First-principles data

We ran PBEsol on r2SCAN geometries on the Sc(Ta) defect in tantalum disilicide (TaSi2) (P6222) (remark: not checked against measurements) and found that its solution energy of Sc relative to bulk Sc and bulk Ta is 0.09 eV.

When the splitting of the Nb–N bond of NbO(OH)2-NHNbO(OH)2 (a molecular model of the oxidised surface of niobium nitride) on reaction with HF in water (microsolvated by 3 extra waters, 1 mol/L etchant, metal binds the entering ligand first) is calculated with ωB97M-V/C-PCM//B3LYP-D4 (remark: this method missed its lab check; the change with temperature is unreliable; the metal has fewer neighbors than in many solids, so may react far more easily than its film; the metal may hold too few waters; ωB97M-V's barriers on metals are below measured ones; forms with a further bridge, which can be much lower, were left out), the decadic logarithm of the Eyring–Polanyi rate per bond in s⁻¹ at 80 °C with etchant at 1 mol dm⁻³ is 9.0.

We ran r2SCAN ΔSCF on r2SCAN+rVV10 geometries on a Ru atom (in C6H8Ru; bonded to 4 C, and to O and 3 Ru of the surface) of reacted (benzene)(1,3-cyclohexadiene)ruthenium (split into C6H8Ru (on O and Ru) and C6H6 (with no bond to the surface)) on Ru(0001), with a quarter layer of O in hcp hollows (2×2) (coverage 0.99 per nm²) (remark: not checked against measurements; other products may be lower; less sure for a transition metal in a compound) and found that its core-level Ru 3d5/2 binding-energy shift (relative to Ru bonded to 10 C in gaseous Ru(C6H6)(chd), after adding the adsorbate-free surface's work function) is -0.50 eV, its initial-state part of the Ru 3d5/2 shift (relative to Ru bonded to 10 C in gaseous Ru(C6H6)(chd), after adding the adsorbate-free surface's work function) is 2.06 eV and its final-state (screening) part of the Ru 3d5/2 shift (relative to Ru bonded to 10 C in gaseous Ru(C6H6)(chd), after adding the adsorbate-free surface's work function) is -2.56 eV.

We ran hybrid DFT (HSE06) on the Re(Hf) defect in CdI2-type hafnium(IV) sulfide and found that its emission linewidth at room temperature for hole capture by the -1 charge state is 0.34 eV.

We ran r2SCAN+rVV10 on the band of the bend of OH bonded to Hf and Si (one mode per cell) at the reacting site after the step Hf-O-H* + SiH(NMe2)3 → Hf-O-SiH(NMe2)2* + HNMe2 (earlier: HfCl4 binds at O-H and loses Cl as HCl, then H2O replaces the grafted group's Cl with OH, releasing HCl (three times)) on α-cristobalite SiO2(101) with 4.9 single silanols per nm² (1.6 nm² cell) (remark: the product may have lower forms) and found that its weight of the assigned motion in the band is 73 %.

We ran LAK on r2SCAN geometries on an In atom (bonded to 5 O; 3.96 Å from the defect) at an O vacancy with one H 2.3 Å away (charge -1; as H on metal; the missing O was bonded to 1 In and 3 Zn; the metals nearest to the vacant site are In at 1.9 Å, Zn at 2.0 Å, Zn at 2.2 Å, Zn at 2.2 Å and In at 3.0 Å) in amorphous In-Zn oxide (In:Zn = 1:1) (remark: such values missed their lab check, which had only other elements; a learned potential made the glass; it may ionize in a larger cell; metals trap two of the electrons, and in HSE06 such forms are almost never as stable as charge +1) and found that its ¹¹⁵In quadrupolar coupling constant C_Q is -160 MHz.

We ran HSE06 on r2SCAN+rVV10 geometries on a bilayer of ZrSSe (Se-Zr-S from the bottom) on ZrSSe (S-Zr-Se from the bottom) in AbC AbC stacking (site letters run upward through the stack, cations lowercase and anions uppercase) (remark: not checked against measurements) and found that its calculated VBM–CBM gap is 1.4 eV.

When an O atom (bonded to 1 Ga and 3 Zn; 2.54 Å from the defect) at interstitial H (charge -1; as H on metal; nearest metals Zn at 1.6 Å, Ga at 1.8 Å, Zn at 2.4 Å, Ga at 3.0 Å and Zn at 3.1 Å) in Ga-Zn-O in the amorphous phase (Ga:Zn at. ratio 1:1) is calculated with DFT (r2SCAN) (remark: such values missed their lab check; a learned potential made the glass; usually not the lowest form at this charge), the nuclear quadrupole coupling constant C_Q of ¹⁷O is -2.21 MHz and the quadrupolar asymmetry parameter η_Q is 0.79.

When CH3OH* → CH2OH* + H* on Mo(110) precovered with 1.8 CH2CHCHCH2/nm² (periodic surface cell of 1.12 square nanometres) is calculated with RPBE//rev-vdW-DF2 (remark: the layer has a lower arrangement that the search missed; any barrier to entering the layer is left out), the E_TS relative to the gas-phase reactant is 0.91 eV.

We ran r2SCAN with HSE06 band edges on Y on Ga's site in Ga3AlP4 (P-43m) (an ordered alloy, in the growth that favours it most, with chemical potentials relative to the elements of -2.7 eV for Y and 0 eV for Ga) (remark: not converged with the cell's size; not checked against measurements) and found that its formation energy at the VBM for charge state 0 is 2.46 eV and its defect formation energy with E_F halfway between the VBM and CBM is 2.46 eV.

We ran rev-vdW-DF2 on intralayer interstitial Te in free-standing monolayer WTe2 (2H phase) (remark: the same atoms are lower as another defect; such values missed their lab check) and found that its ε(0/+) − E_v is 0.37 eV, its E_c − ε(0/+) is 0.73 eV and its E_c − ε(−/0) is -0.04 eV.

When a shorted FeCAP made of (001)-oriented Pca21 Hf0.5Zr0.5O2 and (0001)-oriented, nitrogen-terminated MoN electrodes (t_FE = 8 cation layers, ordered alloy, MoN (NiAs type) strained to match the FE, single domain, abrupt electrode/FE interfaces, P = 0 for cubic fluorite) is calculated with LDA on r2SCAN+rVV10 geometries (remark: not checked against measurements; the electrode is strained by up to 8.1%; an electrode reconstructed), the out-of-plane electric field E_film (negative if opposed to the polarization P) is 3.7 MV/cm.

We ran DFT (PBEsol) on the Ruddlesden-Popper phase Sr5Ti4O13 with 1 K-for-Sr and 1 Ta-for-Ti substitutions per 2 formula units (space group C2, fully optimized lattice, most stable atomic arrangement found) (remark: not checked against measurements) and found that its softest optical mode frequency at Γ (44 atoms per cell, LO-TO splitting not included) is 44 cm-1 and its Gamma-point frequency of the top optical branch (44-atom cell, nonanalytic term omitted) is 845 cm-1.

We ran HSE06-D3(BJ)//r2SCAN+rVV10 on the reaction Zr* + 4 F* + 4 C2H6(g) → Zr vacancy + Zr(C2H5)4(g) + 4 HF(g) at a top Zr atom (originally bonded to 6 F) on (-111) face of β-ZrF4 (in-plane supercell area: 1.80 nm2) (remark: r2SCAN+rVV10 missed its lab check on which materials etch) and found that its overall reaction energy, normalised to the number of atoms removed is 12.26 eV.

When the surface reaction Ti(N(CH3)2)2(NH3)Cl2* -> Ti(N(CH3)2)2(NH3)Cl* + Cl* on TiN(100) exposing both N and Ti in the top layer is calculated with r2SCAN+rVV10//rev-vdW-DF2 (remark: this method puts whole depositions too far uphill), the ΔE_rxn (species adsorbed separately) is 0.88 eV.

When the aqueous-phase ligand substitution [Ce(C5H7O2)(H2O)6]²⁺ + C5H7O2⁻ → [Ce(C5H7O2)2(H2O)4]⁺ + 2 H2O (ligand, in any protonation state: acetylacetonate) is calculated with PBE0-D3(BJ)/SMD//B3LYP-D4 with 12 explicit outer waters (remark: the same calculation in ωB97M-V/SMD missed its lab check; the method's mean absolute error on like measurements is 3.3 log units), the log10 of the association constant at 25 °C is 9.7.

We ran hybrid DFT (HSE06) on the Ga(Zr) defect in monoclinic zirconium(IV) oxide (charge +1, spin 1, about C1 symmetry, nucleus: O with 2 Zr at 2.06 to 2.11 Å and 1 O at 2.32 Å, 3.04 Å from the atom with the most spin) (remark: a lower, rearranged state exists) and found that its isotropic part of the ¹⁷O hyperfine tensor is -22.6 MHz, its axial component of the ¹⁷O hyperfine tensor, (A∥ − A_iso)/2 is -53.9 MHz, its oxygen-17 quadrupole coupling constant (QCC) is -12.3 MHz, its electric field gradient asymmetry parameter is 0.24, its atomic spin population (Voronoi partitioning) is 0.697 electrons and its local s-channel spin population (PAW-sphere projection) is 0.011 electrons.

When Tc on Hf's site in monoclinic HfO2 (charge +3) is calculated with DFT (r2SCAN) (remark: such values missed their lab check, which had only other elements; the frozen core may make Hf's shifts 10 to 20% too large), the initial-state Hf 4f core-level shift ΔE_B with respect to the perfect crystal for the atom at 4.0 Å from the defect centre is 0.79 eV.

We ran DFT (r2SCAN) on Ge on Ta's site in amorphous TaC (mean over sites) (remark: not checked against measurements; a learned potential made the glass; sites were chosen for an easy hop of the host's atom) and found that its vacancy-mediated migration barrier into an adjacent Ta vacancy is 0.38 eV.

We ran DFT (r2SCAN) on Al_Si at the 90° Shockley partial in elemental silicon (Si) (Fd-3m) (Burgers vector 1/6⟨112⟩, line along ⟨110⟩, glide plane (111), core structure: glide set, with the single-period reconstruction, one defect per 15.4 Å of line) and found that its Al nearest-neighbour distance at the dislocation core (q = -1) is 2.43 Å, its Löwdin charge on Al at the dislocation core in charge state -1 is 0.04 e, its separation between the most favourable binding site and the centre of the dislocation core in charge state -1 is 3.5 Å and its excess Voronoi volume, in the undecorated dislocation core, of the lowest-energy site for defect charge -1 is 6.3 %.

When C trapped at a vacancy of N in Nb2N (P-31m) (the lowest of the inequivalent N sites, C next to 6 Nb, including the vacancy's formation, C taken from diamond, removed N referred to the pure element) is calculated with r2SCAN+rVV10 on rescaled r2SCAN geometries (remark: not checked against measurements), the solution energy without ZPE correction is 1.23 eV.

When an In atom (bonded to 7 O; to 6 O without the defect; 2.71 Å from the defect) at an O vacancy holding two H (charge +2; as one H on metal and a hydroxyl; the missing O was bonded to 2 In and 2 Ga; nearest metals Ga at 1.9 Å, In at 2.2 Å, In at 2.3 Å, Ga at 3.3 Å and Ga at 3.5 Å) in In-Ga-O in the amorphous phase (In:Ga at. ratio 2:1) is calculated with DFT (r2SCAN) (remark: such values missed their lab check, which had only other elements; a learned potential made the glass), the ¹¹⁵In quadrupolar coupling constant C_Q is 159 MHz and the quadrupolar asymmetry parameter η_Q is 0.89.

When N on O's site next to N on O's site in rutile SnO2 (P42/mnm) (charge +1, spin 1/2, about C1 symmetry, nucleus: O with 3 Sn at 2.04 to 2.10 Å, 2.68 Å from the atom with the most spin) is calculated with hybrid DFT (HSE06) (remark: this charge is never the stable one), the isotropic part of the ¹⁷O hyperfine tensor is 4.92 MHz, the axial component of the ¹⁷O hyperfine tensor, (A∥ − A_iso)/2 is -7.05 MHz, the oxygen-17 quadrupole coupling constant (QCC) is 6.47 MHz, the electric field gradient asymmetry parameter is 0.17, the atomic spin population (Voronoi partitioning) is 0.036 electrons and the p-projected spin magnetization within the atom's PAW sphere is 0.030 electrons.

We ran RPBE ΔSCF on r2SCAN+rVV10 geometries on an N atom (in C6H14N; bonded to 2 C, and to 2 Co of the surface) of the adsorbed product of the step SiH3(NiPr2) → SiH3* + NiPr2* on pristine Co(0001) (1.19 nm⁻² coverage) (remark: not checked against measurements; the product may have lower forms) and found that its ΔBE(N 1s) vs. N bonded to 2 C and Si in SiH3(NiPr2)(g) (adsorbate-free surface work function added) is -1.12 eV.